{"formula": "Y2AgZnAs2O2", "sg": "P-4m2", "xc": "r²SCAN", "density of states at the Fermi level [per eV per atom]": 0.18}
{"formula": "C8H6Br2CdN4", "sg": "#63", "xc": "r2SCAN+rVV10", "conduction-band mass along the layers [m0]": 4.3, "n-type DOS effective mass [m0]": 8.0, "electron effective density of states (Nc) at room temperature [cm^-3]": 5.7e+20, "spacing of the two lowest CBs [eV]": 0.25, "hole effective mass mh* [m0]": 1.6, "in-plane effective mass of holes [m0]": 1.1}